Computed values

## rhombohedral Ho4S3 in R-3m
isotropic Eliashberg theory in r²SCAN results
Tc obtained from the isotropic Eliashberg equations with the r²SCAN functional: 0.0 K